Crystal; Case; Theory; Remark; EB(Cu 2p3/2) (EF = 0, calibrated to one experimental line) [eV]; ΔBE(Cu 2p3/2) vs. the substrate peak [eV]
bare Cu(111) slab; "surface Cu atom (bonded to 9 Cu, and to As of the adsorbate; 0.1 Å above the adsorbate-free surface's top heavy atom) beside intact adsorbed AsH3, at a coverage of 1.14/nm²"; RPBE ΔSCF on r²SCAN+rVV10 geometries; its lab check passed, but had no case like this; 932.99; 0.18